{"formula": "amorphous In-Ga-Zn-O (In:Ga:Zn = 1:2:1)", "case": "O atom (bonded to 1 In, 1 Ga and 1 Zn; 3.30 Å from the defect) at an O vacancy (charge +2; the missing O was bonded to 1 In, 1 Ga and 1 Zn; nearest metals Zn at 2.5 Å, In at 2.8 Å, Ga at 2.9 Å, Ga at 3.2 Å and Zn at 3.3 Å)", "xc": "DFT-r2SCAN", "remark": "not checked against measurements; a learned potential made the glass; without the cell's charged background, about 0.2 eV higher per unit of positive charge; with the core hole its sign may differ", "initial-state O 1s binding-energy shift (relative to its element's mean in the defect-free film) [eV]": 0.07, "initial-state O 1s binding-energy shift (relative to the same atom without the defect) [eV]": 0.13}
{"formula": "clean Si-Co-Si trilayer-terminated CoSi2(111)", "case": "surface Co atom (bonded to H and 7 Si, and to C of the adsorbate; 0.4 Å below the adsorbate-free surface's top heavy atom) beside reacted InMe3 (split into CH3In (on Co and Si), CH3 (on Co and Si) and CH3 (on Si)), at a coverage of 0.91/nm²", "xc": "r²SCAN ΔSCF on r²SCAN+rVV10 geometries", "remark": "its lab check passed, but had no case like this; other products may be lower", "core-level Co 2p3/2 binding-energy shift (relative to the substrate's own line) [eV]": -0.15, "initial-state part of the Co 2p3/2 shift (relative to the substrate's own line) [eV]": 0.01, "final-state (screening) part of the Co 2p3/2 shift (relative to the substrate's own line) [eV]": -0.16}
{"formula": "non-crystalline In2O3", "case": "O atom (bonded to 3 In; 2.05 Å from the defect) at interstitial H (charge +1; as a hydroxyl; nearest metals In at 2.6 Å, In at 2.7 Å, In at 3.1 Å, In at 3.3 Å and In at 3.4 Å)", "xc": "DFT-r2SCAN", "remark": "not checked against measurements; a learned potential made the glass; includes a lasting rearrangement of the glass; without the cell's charged background, about 0.2 eV higher per unit of positive charge; with the core hole its sign may differ", "initial-state O 1s binding-energy shift (relative to its element's mean in the defect-free film) [eV]": 0.12, "initial-state O 1s binding-energy shift (relative to the same atom without the defect) [eV]": -0.10}
{"formula": "OH-terminated α-cristobalite SiO2(101) with 4.9 OH nm⁻² as single silanols", "case": "reaction O-InMe2* + tBuOH → O-InMe(OtBu)* + CH4 (co-reactant's ligand exchange; following O-H* + InMe3 → O-InMe2* + CH4; the grafted In is bonded to one O and one OH of the surface), simulation box cross-sectional area: 1.63 nm2", "xc": "r²SCAN+rVV10", "In-O distance at the transition state (a bond that the reaction forms) [Å]": 2.27, "H-O distance at the transition state (a bond that the reaction forms) [Å]": 1.76, "H-C distance at the transition state (a bond that the reaction forms) [Å]": 1.34, "O-H distance at the transition state (a bond that the reaction breaks, shorter of two) [Å]": 0.99, "O-H distance at the transition state (a bond that the reaction breaks, longer of two) [Å]": 1.33, "In-C distance at the transition state (a bond that the reaction breaks) [Å]": 2.36}
{"formula": "Ni-site Mo at the (011) twin boundary in NiSi (MnP structure type)", "case": "Ni substitutional site, 3.1 Å off the boundary plane, 1 solute/0.66 nm²", "xc": "DFT-r2SCAN", "remark": "not checked against measurements", "segregation energy from a substitutional site in bulk NiSi (negative if bound) [eV]": 0.10}
{"formula": "(010) surface of α-MoO3 with 10.8 HF per nm² adsorbed on the clean surface", "case": "periodic surface cell, 1.29 nm² in area", "xc": "r²SCAN+rVV10", "remark": "a rebuilt layer, which a real surface needn't reach; the slab may be too thin", "highest occupied level of the slab's upper half (relative to vacuum) [eV]": -8.39, "lowest unoccupied level of the slab's upper half (relative to vacuum) [eV]": -5.76}
{"formula": "gas-phase abstraction Si(CH3)3(N(CH3)2) + CF3 → Si(CH2)(CH3)2(N(CH3)2) + CHF3", "xc": "r²SCAN-D4//ωB97X-D3(BJ)", "remark": "the same calculation in ωB97M-V missed its lab check on activation energies", "activation enthalpy at 298 K (from separated reactants, doublet path) [kJ/mol]": 14.8}
{"formula": "short-circuited RuAl(110)/wurtzite AlN(0001)/RuAl(110) capacitor", "case": "8 cation planes thick, CsCl-type RuAl strained to fit the film, abrupt single-domain model, polarized from bottom to top, with one N moved from the film's outermost layer into the electrode at the bottom interface, one per 83 Å², neutral cell, planes counted from the interface that the polarization points away from", "xc": "r²SCAN+rVV10", "remark": "not checked against measurements; the electrode is strained by up to 6.2%", "out-of-plane polar cation-anion offset in cation plane 1 [Å]": 0.56, "out-of-plane polar cation-anion offset in cation plane 2 [Å]": 0.59, "out-of-plane polar cation-anion offset in cation plane 3 [Å]": 0.59, "out-of-plane polar cation-anion offset in cation plane 4 [Å]": 0.59, "out-of-plane polar cation-anion offset in cation plane 5 [Å]": 0.59, "out-of-plane polar cation-anion offset in cation plane 6 [Å]": 0.59}
{"formula": "CuAu-I ordered In0.5Ga0.5As", "case": "(Be(Ga) + H(i)) complex, In and Ga in alternate (001) planes (the real alloy is mostly random), charge 0, atom: Be with 3 As at 2.22 to 2.25 Å, part of the defect", "xc": "DFT-r2SCAN", "Bader charge of Be (ground state) [e]": 1.55}
{"formula": "Ni2Si", "sg": "Pnma", "case": "P trapped at a vacancy of Si, P next to 9 Ni", "xc": "DFT-r2SCAN", "shortest P-Ni distance [Å]": 2.21, "distance of P from the nearest ideal Si site (a vacated one) [Å]": 0.09}
{"formula": "amorphous In-Zn oxide (In:Zn = 1:1)", "case": "In atom (bonded to 5 O; 3.73 Å from the defect) at interstitial H (charge +1; as a hydroxyl; nearest metals Zn at 2.5 Å, In at 2.6 Å, In at 2.6 Å, In at 2.7 Å and In at 3.1 Å)", "xc": "DFT-r2SCAN", "remark": "not checked against measurements; a learned potential made the glass; includes a lasting rearrangement of the glass; without the cell's charged background, about 0.2 eV higher per unit of positive charge; with the core hole its sign may differ", "initial-state In 1s binding-energy shift (relative to its element's mean in the defect-free film) [eV]": 0.17, "initial-state In 1s binding-energy shift (relative to the same atom without the defect) [eV]": -0.17}
{"formula": "polar orthorhombic (Pca21) ZrO2 with La on 6.25% of the cation sites and compensating vacancies on 1.56% of the O sites", "case": "(111) film at +2% biaxial strain, one quasi-random Zr30La2O63 cell, uniform polarization reversal with oxygen crossing the cation planes, through Pbcm", "xc": "DFT-PBEsol", "remark": "the same calculation in r2SCAN+rVV10 missed its lab check; real films switch at far lower fields", "intrinsic coercive field from the path's steepest slope (forward) [MV/cm]": 16.2, "intrinsic coercive field from the path's steepest slope (backward) [MV/cm]": 14.9}
{"formula": "NH3* dissociation to NH2* + H* on CO/Mo(321) with 9.0 CO species/nm²", "case": "slab area 1.11 × 10⁻¹⁴ cm² per cell", "xc": "harmonic transition-state theory on rev-vdW-DF2", "remark": "this method missed its lab check on clean surfaces' barriers; the layer has a lower arrangement that the search missed; the search may have missed a lower arrangement of the layer; any barrier to entering the layer is left out", "log10 of the reaction probability per collision from the gas (300 °C, if the layer doesn't block it)": -1.2}
{"formula": "the reaction cyclo[C(CHCH2)CHCHCHCH]* → cyclo[C(CHCH)CHCHCHCH]* + H* on Rh(100)", "xc": "rev-vdW-DF2", "remark": "this method missed its lab check", "activation barrier from the adsorbed reactant [eV]": 0.51}
{"formula": "clean Pd(111)", "case": "C atom (bonded to H and 2 C, and to Pd of the surface) of intact adsorbed hexafluoroacetylacetone (enol), at a coverage of 0.95/nm²", "xc": "PBEsol ΔSCF on r²SCAN+rVV10 geometries", "remark": "not checked against measurements", "core-level C 1s binding-energy shift (relative to C bonded to H and 2 C in gaseous Hhfac, after adding the adsorbate-free surface's work function) [eV]": -2.03}
{"formula": "β-Ga2O3", "case": "Bi(Ga) center, charge +1, spin 1/2, on the Ga site with 6 O at a mean 2.00 Å, about Cs symmetry, nucleus: O with 2 Ga at 1.86 to 1.97 Å and 1 Bi at 2.14 Å, 2.14 Å from the atom with the most spin, mean of 2 alike", "xc": "DD-PBE0 on HSE06 geometries", "isotropic ¹⁷O hyperfine coupling a [MHz]": -68.0, "axial ¹⁷O hyperfine coupling b (A∥ = a + 2b) [MHz]": -27.3, "quadrupole coupling eQVzz/h of ¹⁷O [MHz]": 5.43, "net spin on the atom (in its Voronoi cell) [electrons]": 0.157}
{"formula": "gas-phase dissociative ionization e⁻ + BBr3(PMe3) → BBr3⁺ + PMe3 + 2 e⁻", "xc": "CCSD(T)//ωB97X-D3(BJ)", "remark": "not checked against measurements", "thermochemical threshold energy at 0 K [eV]": 12.01}
{"formula": "TiN", "sg": "No. 225", "case": "free-standing 1.26 nm diameter [111] nanowire, 96 atoms/cell, cell formula Ti48N48, 300 K, I ∥ wire axis, site-projected within atomic spheres", "xc": "DFT-r2SCAN", "remark": "magnetic here, unlike the bulk, perhaps spuriously", "share of the ballistic conductance (on the undercoordinated atoms) [%]": 57.0}
{"formula": "zinc-blende SiGe", "sg": "F-43m", "case": "W on Si's site, an ordered alloy, charge 0, spin 1, about Td symmetry, nucleus: Ge with 3 Si at 2.40 Å and 1 W at 2.49 Å, 2.49 Å from the atom with the most spin, mean of 4 alike", "xc": "r²SCAN on HSE06 geometries", "net spin on the atom (in its Voronoi cell) [electrons]": 0.006}
{"formula": "amorphous oxide of In and Zn in the atomic ratio 1:2", "case": "Zn atom (bonded to 4 O; 3.33 Å from the defect) at an O vacancy (charge +2; the missing O was bonded to 2 In and 2 Zn; nearest metals In at 2.4 Å, In at 2.4 Å, Zn at 2.5 Å, Zn at 2.5 Å and Zn at 2.8 Å)", "xc": "LAK on r²SCAN geometries", "remark": "such values missed their lab check; a learned potential made the glass; includes a lasting rearrangement of the glass", "quadrupole coupling C_Q of ⁶⁷Zn [MHz]": 16.1}
{"formula": "ordered Hf0.5Zr0.5O2", "sg": "No. 7", "case": "F(O) center, O site, CN = 1 Hf + 2 Zr, ⟨d⟩ = 2.11 Å, M = 1 μB (q = 0) and 0 μB (q = -1)", "xc": "DFT-HSE06", "remark": "a lower electronic state was found; such energies were too low in their lab check", "vertical photoionization energy (electron release from charge -1) [eV]": 1.58}
{"formula": "a single Ni adatom on Re(0001)", "xc": "r²SCAN+rVV10", "remark": "this method missed its lab check on metal adatoms", "adsorption energy from the free atom (negative if bound) [eV]": -4.253}
{"formula": "EtOH adsorbed on bare Cu(110)", "case": "coverage 0.93 per nm², intact", "xc": "r²SCAN+rVV10", "net Bader charge on the adsorbate [e]": -0.01, "work function change on adsorption [eV]": -0.64}
{"formula": "OH/H-terminated Ge(100)-(2×1) (one of each per dimer, all OH on the same side of the dimer row)", "case": "Mo atom (bonded to 2 O and 2 Cl, and to O of the surface) of intact adsorbed MoO2Cl2, at a coverage of 0.78/nm²", "xc": "PBEsol ΔSCF on r²SCAN+rVV10 geometries", "remark": "its lab check passed, but had no case like this; its calibration, in a metal, may not carry over; less sure, as electrons probably drifted into a level that the hole pulls down; functionals disagree widely; less sure for a transition metal in a compound", "core-level Mo 3d5/2 binding energy (from the vacuum level of the adsorbate-free surface, calibrated to one measured line) [eV]": 235.76}
{"formula": "amorphous In-Ga-Zn-O (In:Ga:Zn = 1:4:1)", "case": "O atom (bonded to 2 Ga and 2 Zn; 2.68 Å from the defect) at an O vacancy holding two H (charge +2; as one H on metal and a hydroxyl; the missing O was bonded to 1 In, 1 Ga and 2 Zn; nearest metals Zn at 1.9 Å, Zn at 2.0 Å, Ga at 2.2 Å, In at 2.4 Å and Ga at 3.5 Å)", "xc": "DFT-r2SCAN", "remark": "not checked against measurements; a learned potential made the glass; the structure isn't a minimum in HSE06; without the cell's charged background, about 0.2 eV higher per unit of positive charge; with the core hole its sign may differ", "initial-state O 1s binding-energy shift (relative to its element's mean in the defect-free film) [eV]": 0.34, "initial-state O 1s binding-energy shift (relative to the same atom without the defect) [eV]": 0.27}
{"formula": "clean Ta(110)", "case": "surface Ta atom (bonded to 10 Ta, and to 2 Cl and Ta of the adsorbate; level with the adsorbate-free surface's top heavy atom) beside reacted TaCl5 (split into Cl3Ta (on Ta) and 2 × Cl (on Ta)), at a coverage of 0.81/nm²", "xc": "r²SCAN on r²SCAN+rVV10 geometries", "remark": "other products may be lower", "Bader charge of Ta (ground state) [e]": 0.21, "Bader charge of Ta (with the core hole, counting its charge) [e]": -0.50}
{"formula": "shorted capacitor of polar (Pca21) Hf0.5Zr0.5O2 (001) on Ti-ended TiN(111) and under Ir(111)", "case": "8 cation planes thick, ordered alloy, rock-salt TiN and fcc Ir strained to fit the film, abrupt single-domain model, polarization counted from cubic fluorite, polarized toward the top interface", "xc": "r²SCAN+rVV10", "remark": "not checked against measurements; the top electrode is strained by up to 6.9%", "out-of-plane polarization in the film's middle as a share of the bulk's [%]": 127}
{"formula": "amorphous oxide of In and Ga in the atomic ratio 1:5", "case": "Ga atom (neighbours O at 1.85, 1.85 and 1.85 Å; H at 1.59 Å; nearest metal Ga at 2.96 Å; 1.59 Å from the defect) at interstitial H (charge -1; as H on metal; nearest metals Ga at 1.6 Å, In at 2.3 Å, Ga at 3.0 Å, In at 3.1 Å and Ga at 3.2 Å)", "xc": "HSE06 ΔSCF on r²SCAN geometries", "remark": "not checked against measurements; a learned potential made the glass; usually not the lowest form at this charge; without the cell's charged background, about 0.2 eV higher per unit of positive charge", "core-level Ga 2p binding-energy shift (relative to its element's mean in the defect-free film) [eV]": -0.27}
{"formula": "Mn3 cluster on Ir(111)", "case": "lowest-energy structure found, unreacted with the surface", "xc": "r²SCAN+rVV10", "remark": "this method missed its lab check", "binding energy per atom against isolated adatoms (positive if bound) [eV]": 0.03, "energy to detach one atom as an isolated adatom [eV]": 0.15, "binding energy per atom against free atoms (positive if bound) [eV]": 3.98}
{"formula": "amorphous oxide of In and Ga in the atomic ratio 1:2", "case": "Ga atom (bonded to 4 O; 3.19 Å from the defect) at an O vacancy holding two H (charge +2; as one H on metal and a hydroxyl; the missing O was bonded to 2 In and 1 Ga; nearest metals Ga at 1.9 Å, In at 2.7 Å, Ga at 3.0 Å, Ga at 3.2 Å and In at 3.4 Å)", "xc": "DFT-r2SCAN", "remark": "such values missed their lab check; a learned potential made the glass", "quadrupole coupling C_Q of ⁷¹Ga [MHz]": 13.1, "field-gradient asymmetry η": 0.89}
{"formula": "O-vacancy defect near the HfO2(100) (orthorhombic)/SiO2 (amorphous) interface", "case": "at a depth of 3.0 Å inside the orthorhombic HfO2, measured from interface 1, with 4 Hf nearest neighbours", "xc": "DFT-HSE06", "remark": "one site in one model", "net spin moment (charge state 0) [μB]": 0.00, "shortest distance across the vacancy, Hf-Hf (charge state 0) [Å]": 3.42}
{"formula": "2L WS2 (R-type, AbA BcB → AbA CaC sliding)", "case": "biaxial strain of -4%, stacking sequence read from the bottom up, capital letters denote anions", "xc": "rev-vdW-DF2", "remark": "not checked against measurements", "peak interlayer shear stress [MPa]": 464}